Task: estimate the r²SCAN on HSE06 geometries result for the point defect Mo$_\text{i}$ in 4H-SiC (P6$_3$mc) (4H polytype, charge +3, spin 3/2, about C3v symmetry, nucleus: C with 4 Si at 1.84 to 1.90 Å, 3.97 Å from the atom with the most spin, mean of 3 alike) (remark: the ground state is unsure; in a test radical the isotropic part was over 25% off the all-electron value).
Answer: ¹³C Fermi contact term a 5.13 MHz and ¹³C anisotropic hyperfine parameter b (A∥ = a + 2b) 0.94 MHz

Task: estimate the PBEsol on HSE06 geometries result for a V$_\text{C}$-S$_\text{C}$ pair in cubic C (Fd$\bar{3}$m) (charge -1, spin 1/2, about D3d symmetry, nucleus: C with 4 C at 1.54 to 1.56 Å, 4.42 Å from the atom with the most spin, mean of 6 alike).
Answer: ¹³C Fermi contact term a 6.76 MHz, ¹³C anisotropic hyperfine parameter b (A∥ = a + 2b) 1.00 MHz and integrated spin magnetization in the atom's Voronoi volume 0.008 electrons

Task: estimate the HSE06 result for a C$_\text{O}$-Al$_\text{Zr}$ pair in ordered Hf$_{0.5}$Zr$_{0.5}$O$_2$ (Pc) (polar orthorhombic phase, Hf and Zr in alternate (001) planes, charge 0, spin 1/2, on the O site with 1 Hf and 2 Zr at a mean 2.11 Å, about C1 symmetry, nucleus: C with 1 O at 1.48 Å, 1 Al at 1.94 Å and 1 Hf at 2.31 Å, part of the defect and with the most spin).
Answer: ¹³C Fermi contact term a 83.4 MHz, ¹³C anisotropic hyperfine parameter b (A∥ = a + 2b) 67.9 MHz, integrated spin magnetization in the atom's Voronoi volume 0.756 electrons, N$_s$↑ − N$_s$↓ in the atom's PAW sphere 0.024 electrons and p-projected spin magnetization within the atom's PAW sphere 0.365 electrons

Task: estimate the HSE06 result for a C$_\text{B}$-C$_\text{B}$ pair in hexagonal BN (at the measured lattice, charge +1, spin 1/2, about C2v symmetry, nucleus: C with 3 N at 1.39 Å, part of the defect and with the most spin, mean of 2 alike).
Answer: ¹³C Fermi contact term a 49.1 MHz, ¹³C anisotropic hyperfine parameter b (A∥ = a + 2b) 40.2 MHz, integrated spin magnetization in the atom's Voronoi volume 0.325 electrons, N$_s$↑ − N$_s$↓ in the atom's PAW sphere 0.014 electrons and p-projected spin magnetization within the atom's PAW sphere 0.208 electrons

Task: estimate the HSE06 result for C on O's site next to Nb on Zr's site in monoclinic ZrO2 (P21/c) (charge 0, spin 1/2, on the O site with 4 Zr at a mean 2.21 Å, about C1 symmetry, nucleus: C with 1 Nb at 2.01 Å and 3 Zr at 2.27 to 2.38 Å, part of the defect and with the most spin) (remark: this charge is never the stable one).
Answer: ¹³C Fermi contact term a 32.0 MHz, ¹³C anisotropic hyperfine parameter b (A∥ = a + 2b) 56.7 MHz, integrated spin magnetization in the atom's Voronoi volume 0.696 electrons, N$_s$↑ − N$_s$↓ in the atom's PAW sphere 0.016 electrons and p-projected spin magnetization within the atom's PAW sphere 0.339 electrons